Q: What does HSE06 give for germanium incorporated on the silicon sublattice paired with phosphorus incorporated on the silicon sublattice (Ge_Si–P_Si) in beta-Si3N4 (P63/m, #176) (charge 0, spin 1/2, about C1 symmetry, nucleus: Si with 4 N at 1.72 to 1.74 Å, 5.93 Å from the atom with the most spin) (remark: this charge is never the stable one)?
A: The net spin on the atom (in its Voronoi cell) is 0.010 electrons, the net s spin on the atom (in its PAW sphere) is 0.003 electrons, the net p spin on the atom (in its PAW sphere) is 0.004 electrons and the net d spin on the atom (in its PAW sphere) is 0.001 electrons.

Task: estimate the r²SCAN-D4/SMD//B3LYP-D4 result for the aqueous oxidation of the Si-P bond of SiH2(OH)-PH2 (a cluster model of phosphorus-doped silicon) by peracetic acid with HF (1 mol dm⁻³ preassociated etchant, 3 further water molecules treated explicitly, oxidation in more than one elementary step) (remark: this method missed its lab check; a lower path may exist).
Answer: Gibbs energy barrier at 25 °C (largest rise from the reactants or any minimum reached first) 52.7 kJ/mol and log10 of the Eyring rate per bond in s⁻¹ (25 °C, 1 mol/L of preassociated etchant) 3.6

Q: What does ωB97M-V//ωB97X-D3(BJ) give for the gas-phase reaction Mo(N(CH3)2)4 + Si(NH2)4 → Mo(NHSi(NH2)3)(N(CH3)2)3 + HN(CH3)2 (second reactant: a molecular model of an amino group; surface modeled: silicon nitride) (remark: not checked against measurements; the new group bends back onto the metal, which a surface may not allow; a ground state's spin is unsure)?
A: The reaction enthalpy at 298 K is -4.7 kJ/mol, the Gibbs energy of reaction at 100 °C and 1 bar is -6.1 kJ/mol, the Gibbs energy of reaction at 200 °C and 1 bar is -6.2 kJ/mol, the Gibbs energy of reaction at 300 °C and 1 bar is -6.2 kJ/mol and the Gibbs energy of reaction at 400 °C and 1 bar is -6.1 kJ/mol.

Q: What does rev-vdW-DF2 give for the band of the umbrella of CH3 bonded to Si (2 modes per cell) at the reacting site after the step O-H* + O-SiMe2(NMe2)* → (O)2SiMe2* + HNMe2 (earlier: SiMe2(NMe2)2 binds at O-H and loses NMe2 as HNMe2) on InGaZnO4 (amorphous, surface OH: 6.9 nm⁻²) (cell area 1.2 nm²) (remark: such values missed their lab check in r2SCAN+rVV10; one small patch, and a learned potential made the glass; the product may have lower forms)?
A: The harmonic wavenumber (intensity-weighted mean) is 1218 cm-1.